According to r2SCAN-L, AuZn [I41/amd] has a theoretical energy gap of 0.00 eV. When AuZn (CsCl type, Pm-3m) is measured, the band gap is 0 eV (a metal, no gap).
According to HSE03, Ba2Y2AsP [Imma] (on the lattice of Ba2Sc2AsP) has a theoretical energy gap of 0.00 eV.
At the GGA-PBEsol level, BaMg2Se2S [Imm2] shows a theoretical energy gap of 1.58 eV.
According to DD-RSH-CAM, Rb2NbSeBr4Cl [I4mm] has a theoretical energy gap of 3.30 eV.
At the r²SCAN level, Sr2CaMg6Sb6 [P-31m] shows a theoretical energy gap of 1.30 eV.
At the PBEsol+SOC level, MnFe [Pmmn] shows a theoretical energy gap of 0.00 eV.
According to M08-SO, AuGaTe2 [P1] (+0.5% biaxial strain in the (001) plane) has a theoretical energy gap of 2.58 eV.
According to CAM-B3LYP+SOC, BaSrCa2Sn2 [Pmn21] has a theoretical energy gap of 2.92 eV.
At the LDA level, Sc2HfCdC [P4/mmm] (on the lattice of Sc2HfInC) shows a theoretical energy gap of 0.00 eV.
At the HSEsol level, InGaB2P3Sb [Cm] shows a theoretical energy gap of 0.00 eV.
According to HSE, N2H8AtCl [F-43m] (at 1.5 GPa) has a theoretical energy gap of 4.85 eV.
At the HSE level, InB3N4 [Cm] (-0.5% biaxial strain in the (001) plane) shows a theoretical energy gap of 1.80 eV.